First-principles data

At the RPBE on r2SCAN geometries level, Ni migration by the vacancy mechanism in Mo3Si (Pm-3n) (on Mo's site, paired with a vacancy of Mo) (remark: not checked against measurements) shows a solute–vacancy binding enthalpy at 0 K (positive when the pair is bound) of 0.39 eV.

According to rev-vdW-DF2, a 5-layer stack of MoS2 in AbA BcB CaC AcA CaC stacking (sites lettered from the bottom, anions in capitals) (remark: not checked against measurements; this method probably binds layers somewhat too strongly) has a binding energy per pair of adjacent layers of 22.72 meV/Å^2.

At the RPBE-D3(0) on r2SCAN+rVV10 geometries level, one P atom on free-standing monolayer 1H-MoS2 with two S vacancies, one in each face and as close as they can be (where it lands) shows a magnetic moment from the integrated net spin density of 1 Bohr magnetons.

According to r2SCAN, Al3 Ta1 (I4/mmm) (D0_22, constant P = 4 GPa, tension ∥ [100], other stress components relaxed, stress and strain relative to the hydrostatically compressed cell) has a relative change in volume ΔV/V0 under 1% tensile strain of 0.5 %, a relative change in volume ΔV/V0 under 2.5% tensile strain of 1.3 %, a relative change in volume ΔV/V0 under 5% tensile strain of 2.7 %, a relative change in volume ΔV/V0 under 7.5% tensile strain of 4.2 %, a relative change in volume ΔV/V0 under 10% tensile strain of 5.6 % and a relative change in volume ΔV/V0 under 12.5% tensile strain of 6.9 %.

At the r2SCAN+rVV10 level, a single Ag adatom at an A step (with a square microfacet) of Ni(111) (remark: this method missed its lab check on metal adatoms) shows an E_ads(step foot) relative to the gas-phase atom (negative = exothermic) of -3.389 eV.

At the DD-RSH-CAM level, O-site As (As_O) in Hf1 O4 Zr1 (P-1) (ordered alloy, host site 2i (neighbors: 1 × Hf, 2 × Zr, 1 × O, ⟨d⟩ = 2.20 Å)) shows a closest arsenic–hafnium distance, charge state -3 of 2.47 Å and a distance of the As atom from the lattice site, charge -3 of 1.35 Å.

At the harmonic transition-state theory on RPBE//rev-vdW-DF2 level, the reaction Pt(MeCp)(CH3)3* → Pt(MeCp)(CH3)2* + CH3* on Pt(111) (remark: only an estimate, as no saddle converged) shows a log10 of the fraction of gas-phase collisions with the surface that lead to reaction at 300 °C of -12.0.

At the LAK on r2SCAN geometries level, a Zn atom (bonded to 4 O; 2.62 Å from the defect) at interstitial H (charge +1; as a hydroxyl; nearest metals Ga at 2.4 Å, Zn at 2.6 Å, Zn at 2.6 Å, Ga at 2.8 Å and Zn at 3.1 Å) in amorphous In-Ga-Zn oxide (In:Ga:Zn = 1:3:6) (remark: such values missed their lab check; a learned potential made the glass) shows a zinc-67 quadrupolar coupling C_Q of 16.6 MHz.